Computed values

At the r2SCAN on HSE06 geometries level, Ti_Hf in m-hafnium dioxide (charge -2, spin 1, about C1 symmetry, nucleus: Hf with 7 O at 2.06 to 2.25 Å, 4.02 Å from the atom with the most spin) (remark: hardly checked against measurements for such a metal; the isotropic part lacks core polarization) shows an isotropic component of the ¹⁷⁷Hf hyperfine tensor of 2.46 MHz and a dipolar ¹⁷⁷Hf hyperfine coupling constant T (A∥ = a_iso + 2T) of 0.19 MHz.